Simulation summary

NbO₄Si in Cmmm
functional: DFT-PBEsol
average DOS within approximately ±0.2 eV of the Fermi level: 0.197 states/eV per atom

CCd₂Fe₆N in P4/mmm
functional: DFT-PBE
theoretical density: 8.180 g/cm3
mean nearest-neighbor separation: 2.111 angstrom
unit-cell parameter a: 3.899 angstrom
c: 7.823 angstrom
mean distance d_avg of the 2 nearest atoms from the Fe site: 1.952 angstrom

O₅Ta₂ in Pmm2
functional: DFT (r2SCAN)
computed bandgap: 2.47 eV
measured: O5Ta2 (phase not stated): band gap = 4.0 eV (approximate)

GeSSb₂Te₃, free-standing 2D crystal, uniaxially strained in-plane by +1.5%, normal to a shortest lattice vector
functional: DFT-PBE
remark: doubtful: the k-points may have missed a band edge, or a crossing of bands
hole effective mass (harmonic mean over directions): 0.244 mₑ

GeSSe in C2, C2 order
functional: hybrid DFT (HSE06)
computed bandgap: 2.69 eV

Ca₂O₈TeW in I4̄, (100) in-plane biaxial strain of -2%
functional: MACE-MPA-0 (machine-learned potential)
volume: 13.5 Å3/atom

Ca₄O₆Pd in R3̄c
functional: DFT (r2SCAN)
unit-cell parameter a: 9.299 angstrom
c: 11.22 angstrom
theoretical density: 4.300 g/cm3
mean nearest-neighbor separation: 2.162 angstrom
shortest Pd–neighbor distance in the first coordination shell: 2.023 angstrom
maximum first-shell Pd–neighbour separation r_max: 2.023 angstrom

N₅W₃Zr₂ in R3̄m
functional: SCAN
average DOS within approximately ±0.2 eV of the Fermi level: 0.490 states/eV per atom

AlO₃Sc in R3c
functional: revPBE
remark: doubtful: it includes the strain energy of another functional's geometry
formation energy: -3.01 eV per atom

Co3PdB2 in Fmm2, -3% uniaxial strain along [001]
functional: DFT-PBEsol
average DOS within approximately ±0.2 eV of the Fermi level: 1.141 states/eV per atom
spin polarisation near the Fermi level: -56.86 %
maximum site-projected spin moment: 0.938 μ_B
E_strain: 7.219 meV/atom
σ (uniaxial, tension positive): -8.723 GPa

ReS₄W in P6̄m2
functional: DFT (r2SCAN)
net magnetic moment μ: 0.16 μB per atom

Mg3ZnS4 in P3m1
functional: DFT (LDA)
computed bandgap: 2.65 eV

wurtzite BP in P6₃mc
functional: GW (G₀W₀@LDA)
computed bandgap: 1.81 eV
measured: BP (adamantine, F-43m): band gap = 2.0 eV (300 K)

zinc blende NNb
functional: revPBE
average DOS within approximately ±0.2 eV of the Fermi level: 0.727 states/eV per atom
average electron speed at the Fermi level: 3.597 10⁵ m/s
total energy per atom referenced to the wurtzite (B4) structure: 40.94 meV/atom

C₃PbSi₂ in P3m1, P = 3 GPa
functional: HSE06@PBE
computed minimum direct band gap: 2.198 eV

PbSi2N4 in Imma
functional: MACE-MPA-0+D3(BJ) (machine-learned potential)
remark: without LO-TO splitting
maximum zone-center phonon frequency (no LO-TO splitting): 762 cm-1